First-principles data

## gaseous CFClI2, name: chlorofluorodiiodomethane
ωB97X-D3(BJ) results
Hirshfeld charge on the C atom: 0.02 e
Hirshfeld charge on the F atom: -0.07 e
Hirshfeld charge on the Cl atom: -0.01 e
Hirshfeld charge on each I atom: 0.03 e

## gaseous CFCl2⁻, singlet, anion of: dichlorofluoromethyl radical
ωB97X-D3(BJ) results
Hirshfeld charge on the C atom: -0.19 e
Hirshfeld charge on the F atom: -0.17 e
Hirshfeld charge on each Cl atom: -0.32 e

## gaseous CHBr3⁻, doublet, anion of: tribromomethane
ωB97X-D3(BJ) results
Hirshfeld charge on the C atom: -0.15 e
Hirshfeld charge on the H atom: 0.04 e
least positive Hirshfeld charge on one Br atom: -0.65 e
most positive Hirshfeld charge on one Br atom: -0.12 e
Hirshfeld spin population on the C atom: 0.53
Hirshfeld spin population on the H atom: 0.02

## gaseous CHBr3⁺, doublet, rearranged, cation of: tribromomethane
ωB97X-D3(BJ) results
Hirshfeld charge on the C atom: -0.01 e
Hirshfeld charge on the H atom: 0.11 e
least positive Hirshfeld charge on one Br atom: 0.17 e
most positive Hirshfeld charge on one Br atom: 0.37 e
Hirshfeld spin population on the C atom: 0.02
Hirshfeld spin population on the H atom: 0.00